Computed values

NbPtSe2Te2, 2D sheet / WC / DOS within ~0.4 eV of EF 0.511 states/eV per atom
Mg2Pd4AuBi [R-3m] / PET-OMat-S (machine-learned potential) / V/N 17.6 Å^3/atom
B2 NiMn [Pm-3m], Zn dopant on a Ni site (Zn_Ni), 1 in 16 / PBEsol / substitution energy 0.17 eV
In2Sb2SeTe5 [Cm], neutral In self-interstitial (In_i), 30-atom cell, from the pure elements / r2SCAN+D3(BJ) / defect formation enthalpy ΔHf 0.63 eV
B20 PdAl, Zr dopant on a Pd site (Zr_Pd), 1 in 16 / TM / DOS within ~0.4 eV of EF 0.279 states/eV per atom
Rh2Ga5 intermetallic [P-1], neutral interstitial B (B_i), 28-atom cell, Ga-rich / r2SCAN+SOC (remark: doubtful: it includes the strain energy of another functional's geometry) / defect formation enthalpy ΔHf 2.09 eV
YSc3Ge8 (yttrium scandium germanide) [C222] / HSE06 / calculated band gap 0.00 eV
Cd10SSe5Te4 [P1], neutral missing Se atom (v_Se) (site 5 of 5), 40-atom cell, from the pure elements / optB88-vdW (remark: doubtful: it includes the strain energy of another functional's geometry) / defect formation enthalpy ΔHf 2.16 eV
KNa2LaCl6 (potassium sodium lanthanum chloride) [R3] / r²SCAN / unit cell dimension a 7.249 Å / unit-cell parameter c 19.38 Å
VNi intermetallic [P4/nmm], (110)-oriented surface, 10.4 Å film / HSE06 (remark: doubtful: it includes the strain energy of another functional's geometry) / surface energy γ 2.57 J/m^2
Li4SeO5 [C2/c], (001) surface, 7.8 Å film / PBEsol / calculated band gap 2.73 eV
La9CoNi2Bi3 intermetallic [P-3m1] / r²SCAN / enthalpy of formation -0.54 eV/atom
Ni2VPO7 [Cm], Au dopant on a Ni site (Au_Ni), 1 in 6 / r2SCAN+rVV10 (remark: doubtful: it includes the strain energy of another functional's geometry) / substitution energy 3.36 eV
Ni3Sn2Sb2 (nickel tin antimonide) [P1], neutral Ni antisite on the Sb site (Ni_Sb) (5-fold site), 35-atom cell, from the pure elements / r2SCAN+rVV10 (remark: doubtful: it includes the strain energy of another functional's geometry) / defect formation enthalpy ΔHf 1.09 eV
MnFe2PdNi2 intermetallic [P4mm] / PBEsol / magnetic moment per atom 1.77 μ_B/atom
MgLa3Al2 intermetallic [P-3m1], neutral missing La atom (v_La) (next to 4 Al and 4 Mg), 48-atom cell, from the pure elements / PBEsol / defect formation enthalpy ΔHf 1.29 eV
Mo2RhNi [I4/mmm], (100) surface, 3.7 Å film / rMS-RPBEl (remark: doubtful: it includes the strain energy of another functional's geometry) / surface energy γ 2.61 J/m^2
Au7CuIn2Sb2 [C2/m], neutral Au-on-In antisite, 24-atom cell, from the pure elements / PET-MAD-S 1.6 (machine-learned potential) / defect formation enthalpy ΔHf 1.07 eV
Mn2CoO6 (manganese cobalt oxide) [C2/m], 2D sheet, 1 layer / HSE06+D3(BJ) (remark: not the ground state) / maximum local spin moment 2.805 μB
HC2N3 [Cmc21], neutral N interstitial, 48-atom cell, from the pure elements / r²SCAN / defect formation enthalpy ΔHf 7.27 eV
paramelaconite (Cu4O3), As dopant on an O site (As_O) (site 1 of 2), 1 in 12 / HSE06 / DOS within ~0.4 eV of EF 0.088 states/eV per atom / spin polarisation in the vicinity of the Fermi level -75.61 % / net spin magnetization integrated over the cell 3 μB / maximum local spin moment 0.706 μB
Sc8Te (scandium telluride) [P-62m], (10-10)-oriented surface, 21.7 Å film / r²SCAN / DOS within ~0.2 eV of EF 1.144 states/eV per atom
RbLi2F3 (rubidium lithium fluoride) [I4/mmm], (100)-oriented surface, 9.6 Å film / PBEsol / VBM depth below vacuum 6.85 eV
(110) Mg2ZnS2Se surface [Cmc2_1], 12.0 Å film / vdW-DF-cx / VBM depth below vacuum 6.42 eV